DFT results

MnFe₃Ni₄ (#10), biaxial ε∥ = +1.5%, (001) plane | DFT-PBEsol | a-axis length 4.382 angstrom | length of lattice vector b 2.499 angstrom | c-axis length 8.165 angstrom | density 8.619 g cm⁻³ | average nearest-neighbor distance 2.468 angstrom | shortest Mn–neighbor distance in the first coordination shell 2.487 angstrom
CaPbCrNbO₆ (#216) | PBE+U | highest spin moment of any atom 2.611 μ_B
farringtonite Mg3P2O8 (P21/c) | DFT-PBE | ΔHf -2.66 eV atom⁻¹; vs observed: formation enthalpy = -3790 kJ/mol, or -3.022 eV/atom
Na₆SnWO₈ (#3) | DFT (r2SCAN) | calculated band gap 3.05 eV
ordered In₀.₅Al₀.₅P₀.₇₅Sb₀.₂₅ (#6) | DFT-PBEsol (remark: without LO-TO splitting) | top zone-centre optical mode 373 1/cm
TBCCO-2201 (#139), uniaxial [110] strain of +1.5% | DFT-PBE | a-axis length 3.928 angstrom | c-axis length 23.70 angstrom | density 7.656 g cm⁻³ | average nearest-neighbor distance 2.142 angstrom | shortest Cu–neighbor distance in the first coordination shell 1.964 angstrom | first-shell Cu bond distance (max.) 1.964 angstrom; vs observed: unstrained Tl2Ba2CuO6 (I4/mmm): density = 8.06 g/cm³; unstrained Tl2Ba2CuO6 (tetragonal I4/mmm): a = 3.9, c = 23.2 Å
Hf₃Si₃N₈ (#146) | HSE06@PBE | calculated smallest valence-to-conduction band gap at the same k-point 4.053 eV
Ag₂MnSiO₄ (#164), biaxial ε∥ = +1.5%, (0001) plane | PBE+D3(BJ) | net magnetization 0.34 μB per atom